Simulation summary

Calculations on a sheet of 3R-WS2 (space group R3m) (5 layers) with r²SCAN+D3(BJ)-ATM yield a cleavage energy E_cl of 0.3 J/m2.

Calculations on a sheet of Hf1 Se1 Te1 (space group P3m1) (3 layers) with PBE+D3(BJ) yield a cleavage energy E_cl of 0.5 J/m2.